DFT results

## Co1 Zn1 Zr2 (P4/mmm), fixed Ti₂CoZn cell
hybrid DFT (HSE06) results
N(E) within ~0.2 eV of E_F: 0.518 states/eV per atom
⟨v_F⟩: 3.988 10⁵ m/s